When C2N4O4Te3 in C2/c (under an applied pressure of 6 GPa) is calculated with rVV10 (remark: doubtful: the cell isn't fully relaxed), the DOS within ~0.4 eV of E_F is 0.183 states/eV per atom.
When SnSi4 in I4_1/amd (constrained to the GeSi4 lattice) is calculated with GFN1-xTB (tight binding), the bulk modulus K is 108 GPa.
We ran vdW-DF2 on ZrMo3V2N6 in P3m1 and found that its V/N is 10.7 A^3/atom.
We ran HSE06 on B2 nitinol in Pm-3m and found that its computed energy gap is 0.00 eV. When TiNi (Pm-3m) is measured, the band gap is 0 eV (austenite, metallic, no gap).
We ran HSE06 on ilmenite cadmium metastannate in R-3 and found that its lattice constant a is 5.463 Å, its unit-cell edge length c is 15.07 Å, its density is 7.139 g cm⁻³, its average nearest-neighbor distance is 2.082 Å, its smallest first-neighbour distance of cadmium is 2.226 Å and its longest Cd–neighbour distance in the first coordination sphere is 2.478 Å. When it is measured, a = 5.453, c = 14.96 Å (ilmenite, 298 K). When CdSnO3 (perovskite type, Pnma) is measured, the density is 7.615 g/cm³ (X-ray cell volume).
We ran MS-B86bl on BAl6P6Sb in R3m (remark: doubtful: it includes the strain energy of another functional's geometry) and found that its E_f is -0.39 eV atom⁻¹.
When Cr2OSBr2 in Pmmn (under an applied pressure of 0.5 GPa) is calculated with PBEsol+DMFT, the highest long-lived on-site d-electron moment in the paramagnetic (PM) phase is 3.085 μB and the largest unscreened (instantaneous) d-shell local moment is 3.262 μB.
We ran r2SCAN on MgZnPI in Pmm2 and found that its density is 3.683 g cm⁻³, its average nearest-neighbor distance is 2.477 Å, its lattice constant a is 4.129 Å, its lattice parameter b is 4.319 Å, its unit-cell edge length c is 6.258 Å and its average Zn-site bond length (2 nearest neighbors) is 2.280 Å.
When V4Mo3 in R-3m is calculated with PBEsol, the DOS within ~0.2 eV of E_F is 0.849 states/eV per atom.
When YGaO3 in Pm-3m is calculated with WC, the computed energy gap is 2.71 eV.
We ran r2SCAN on Hf2PtGe in P2_1/m (ε_biax = +0.5% in the (001) plane) and found that its lattice constant a is 5.434 Å, its lattice parameter b is 3.863 Å, its unit-cell edge length c is 7.680 Å, its density is 13.67 g cm⁻³, its average nearest-neighbor distance is 2.675 Å and its smallest first-neighbour distance of germanium is 2.618 Å.
We ran HSE06 on a sheet of ZrO2 and found that its computed energy gap is 6.13 eV.
When Cu2Ag7 in P-31m (at 6 GPa) is calculated with optB86b-vdW, the DOS within ~0.2 eV of E_F is 0.235 states/eV per atom.
When SrCuSeF in P4/nmm is calculated with PBEsol, the E_f is -2.06 eV atom⁻¹.
When La2STeH2 in P-3m1 is calculated with PBEsol, the lattice constant a is 4.099 Å, the unit-cell edge length c is 8.039 Å, the density is 6.239 g cm⁻³ and the average nearest-neighbor distance is 2.608 Å.
We ran LDA on Ti7C2N5 in C2/m (under an applied pressure of 12 GPa) and found that its V/N is 9.0 A^3/atom.
When Ga2AsSb in R3m is calculated with LDA, the V/N is 25.0 A^3/atom.
When Mn3FePt4 in P4/mmm is calculated with PBEsol (remark: not the ground state), the V/N is 14.1 A^3/atom.
When Sn3CdO4 in R-3m is calculated with vdW-DF (remark: doubtful: it includes the strain energy of another functional's geometry), the E_f is -0.98 eV atom⁻¹.
When Ge2SnSeTe2 in Immm is calculated with PET-OMat-S (machine-learned potential), the E_f is -0.18 eV atom⁻¹.
When Zr2Ti2Fe2As3 in Amm2 is calculated with r2SCAN, the DOS within ~0.4 eV of E_F is 0.834 states/eV per atom.
When Sc2PtAl4Ge2 in I4/mmm is calculated with OFR2, the computed energy gap is 0.00 eV.
When rock-salt yttrium monoselenide is calculated with PBEsol, the bulk modulus K is 88 GPa. As measured, it has a bulk modulus of 82 GPa.
We ran HSE06 on MgHgZnTe3 in Imm2 (+5.4% shear strain between [010] and [001]) and found that its computed direct gap E_g,dir is 1.390 eV, its orientationally averaged effective hole mass (harmonic average) is 0.265 m₀, its E(ε) − E(0) is 6.663 meV/atom and its shear stress σ_s is 1.210 GPa.
When NbIr2Co in Amm2 is calculated with HSE06, the E_f is -0.40 eV atom⁻¹.
When Co2NiAgAl4 in Pmm2 is calculated with LDA (remark: doubtful: it includes the strain energy of another functional's geometry), the E_f is -0.47 eV atom⁻¹.
We ran PBEsol on Ti2Si2O7 in C2/m (+1.5% uniaxial deformation along [010]) and found that its longest Ti–neighbour distance in the first coordination sphere is 2.096 Å and its ⟨ε_⊥⟩ is -0.563 %.
When CuPtNi2Al2 in Amm2 (-1.6% uniaxial strain along [001]) is calculated with PBEsol, the DOS within ~0.2 eV of E_F is 0.429 states/eV per atom, the E(ε) − E(0) is 1.328 meV/atom and the uniaxial stress (+ tensile, − compressive) is -2.216 GPa.
When Cu2CoAlO4 in P-3m1 is calculated with WC, the computed energy gap is 0.84 eV.
When La4RhAu2In in R-3m (under an applied pressure of 4.5 GPa) is calculated with r2SCAN, the ΔV/V is -5.647 %.
When Nb8Al in C2/m is calculated with r2SCAN, the DOS within ~0.2 eV of E_F is 1.000 states/eV per atom.
When LaYNi4Si4 in Cmmm is calculated with PBEsol, the E_f is -0.87 eV atom⁻¹.